hydroxylated monoclinic HfO2(-111), with 2.3 terminal OH and 2.3 bridging OH per nm², band of the O-H stretch of hydrogen-bonded OH bonded to two Hf (one mode per cell) at the reacting site after the step OH* + MeSO3H → O3SMe* + H2O, 1.3 nm² cell by r2SCAN+rVV10 (remark: such values missed their lab check in r2SCAN+rVV10; the product may have lower forms) -> harmonic frequency 3719 cm⁻¹, ω$_{harm}$ (D in place of H) 2707 cm⁻¹
aqueous-phase Si–N bond cleavage of Si(OSiH$_3$)$_2$(NH$_2$)–NHSiH$_3$ (silicon oxynitride cluster) by F⁻ in the presence of NH$_4$⁺, 3 additional explicit water molecules, 1 M preassociated etchant, associative pathway by ωB97M-V/C-PCM//B3LYP-D4 (remark: this method missed its lab check; ωB97M-V's Si-N barriers are far below those from measured etch rates) -> largest free energy barrier at 25 °C measured from the reactants or any preceding minimum 40.6 kJ/mol, log10 of the Eyring rate constant per bond (s⁻¹) at 25 °C and 1 M preassociated etchant 5.7
amorphous-phase LaAlO$_3$, reaction Al-O + NH3 → Al-NH2 + H-O of one molecule with one Al-O bond, at one 1.78 Å bond picked for a low transition state, with the attacked Al bonded to 4 O, and the leaving O to 2 Al and 2 La at angles of 99°, 109° and 136° to the bond, in the product by r2SCAN+rVV10 (remark: a learned potential made the glass; other bonds change too) -> atoms-in-molecules (AIM) charge on the Al undergoing attack 2.48 e, Bader charge of the leaving oxygen -1.49 e, net Bader charge on the reacting molecule's N -1.50 e, atoms-in-molecules (AIM) net charge of the transferred hydrogen 0.65 e
amorphous In-Zn oxide (In:Zn = 5:1), O atom (of those within 4 Å) whose 1s level changes most at an O vacancy holding one H (charge +1) by r2SCAN (remark: such values missed their lab check; a learned potential made the glass; some sites include a lasting rearrangement of the glass) -> mean magnitude of the ¹⁷O quadrupolar coupling constant C_Q over 21 sites 2.90 MHz, ¹⁷O NMR quadrupolar coupling magnitude abs(C_Q), lowest of 21 sites 1.17 MHz, highest absolute value of C_Q(¹⁷O) across 21 sites 5.74 MHz, site-to-site variation in the absolute ¹⁷O quadrupole coupling constant C_Q (1σ, 21 sites) 1.40 MHz, unsigned ¹⁷O QCC (C_Q), avg. of the 8 O(3 In, 1 Zn) sites 3.17 MHz, mean abs(C_Q) of ¹⁷O over 9 sites coordinated by 4 In 1.95 MHz
wurtzite zinc(II) oxide, Pt$_{Zn}$, global-minimum configuration found for each charge state by DD-r2SCAN (remark: the spin is unsure; not checked against measurements) -> (0/+1) defect level above the top of the valence band 2.26 eV, pressure coefficient of ε(+1/0) − E$_V$ -4 meV/GPa, linear pressure coefficient of E$_{CBM}$ − ε(+1/0) 19 meV/GPa
gaseous Pt(CO)2(CNMe), name: dicarbonyl(methyl isocyanide)platinum by binary-encounter-Bethe (BEB) theory on G0W0 levels//ωB97X-D3(BJ) (remark: not checked against measurements) -> peak total electron-impact ionisation cross-section 20.4 Å², electron energy at the peak of the ionisation cross section 80 eV
decomposition of surface-bound RhCl(PF3)2 to surface-bound Rh(PF3)2 and Cl on Rh(111) with 10.2 coadsorbed O atoms per nm², 1.57 nm² cell by rev-vdW-DF2 (remark: this method missed its lab check on clean surfaces' barriers; the barrier may be too high, as the path starts above the reactants' lowest state) -> activation energy from the adsorbed reactant 0.81 eV, transition-state energy referenced to the vapour-phase reactant -1.50 eV, change in apparent activation energy relative to the clean surface, both measured from the gas phase 1.75 eV
free-standing (010) slab of polar orthorhombic (Pca21) Hf$_{0.5}$Zr$_{0.5}$O$_2$ with 2 cation layers, polarization along the c axis, alternating Hf/Zr layers, coverage of 2 H$_2$O per 27 Å² on each surface by PBEsol on r2SCAN+rVV10 geometries (remark: the same calculation in r2SCAN+rVV10 missed its lab check) -> surface energy (mean of both faces, relative to the crystal and free H2O at 0 K) -0.17 J m-2
cuprite (dicopper oxide), Na$_{Cu}$–Zn$_{Cu}$ center, q = +1 by r2SCAN (remark: such values missed their lab check) -> O 1s binding energy shift relative to defect-free bulk in the initial-state approximation (single atom 0.9 Å from the defect centre) 0.02 eV, O 1s binding energy shift relative to defect-free bulk in the initial-state approximation (single atom 3.2 Å from the defect centre) 0.74 eV, O 1s binding energy shift relative to defect-free bulk in the initial-state approximation (single atom 3.7 Å from the defect centre) -0.54 eV, O 1s binding energy shift relative to defect-free bulk in the initial-state approximation (single atom 4.1 Å from the defect centre) 0.60 eV, O 1s binding energy shift relative to defect-free bulk in the initial-state approximation (single atom 4.2 Å from the defect centre) 0.58 eV
reaction Co(EtCp)2* → Co(EtCp)* + (EtCp)* on Si-terminated CoSi2(111) precovered with 4.7 I per nm², surface cell area 1.49 nm² by harmonic transition-state theory on rev-vdW-DF2 (remark: this method missed its lab check on clean surfaces' barriers; includes a transfer of charge that depends on the cell, and is probably overstated; DFT didn't follow the whole path; may be too fast, as any rise to the separated fragments isn't counted) -> log10(k$_f$/s⁻¹) at 200 °C -11.3, log10(k$_f$/s⁻¹) at 300 °C -6.9, log10(k$_f$/s⁻¹) at 400 °C -3.8
P21/c monoclinic phase of HfO$_2$ with Sc dopants on 3.12% of cation sites and P co-dopants on 3.12%, σ = 0, single SQS configuration, Hf$_{30}$ScPO$_{64}$ by HSE06 (remark: not checked against measurements) -> mean optical dielectric constant 4.18
hydroxylated α-cristobalite SiO$_2$(101) with 4.9 single silanols per nm², reaction Ni(CO)4 → Ni(CO)3* + CO (neutral ligand's displacement), 1.63 nm² surface cell by transition-state theory on HSE06-D3(BJ)//r2SCAN+rVV10 (remark: not checked against measurements) -> common logarithm of the rate constant in s⁻¹ for the adsorbed reactant to cross the barrier at 300 °C 4.7, common logarithm of the rate constant in s⁻¹ for the adsorbed reactant to cross the barrier at 400 °C 6.0
As-site-doped AlAs (F-43m) with 3.4×10²⁰ Te atoms per cm³ (1.56% of that sublattice), neutral dopants arranged periodically, fixed undoped r2SCAN cell, without spin-orbit interaction by r2SCAN (remark: not checked against measurements) -> number of free electrons donated by each dopant atom 1
carborundum (SiC) (space group F-43m), O_i at the C-terminated core of the Lomer dislocation, Burgers vector 1/2⟨110⟩, line along ⟨110⟩, glide plane (001), core structure: 5/7 ring, one defect per 12.3 Å of line by HSE06 on r2SCAN geometries (remark: the same calculation in r2SCAN missed its lab check in Si; the crystal between the cell's cores is strongly sheared) -> dislocation binding energy of the defect with charge 0, positive if attractive 4.20 eV
zincblende GeSi, P$_{Ge}$–O$_{i}$ center, an ordered alloy, charge 0, spin 1/2, about Cs symmetry, nucleus: Si with 4 Ge at 2.40 to 2.41 Å, 5.94 Å from the atom with the most spin, mean of 2 alike by PBEsol on HSE06 geometries (remark: this charge is never the stable one; probably depends on the cell's size; sensitive to the k-mesh) -> ∫(ρ↑ − ρ↓) dV over the atom's Voronoi cell 0.014 electrons
adsorbate-free Ir(111), band of the symmetric Si-C stretch of CH3 bonded to Si (one mode per cell) at the reacting site after the step SiMe3* → SiMe2* + Me* (earlier: SiMe3(NMe2) dissociates at its bond to NMe2), cell area 1.0 nm² by PBEsol (remark: such values missed their lab check in r2SCAN+rVV10; the product may have lower forms) -> harmonic frequency 657 cm⁻¹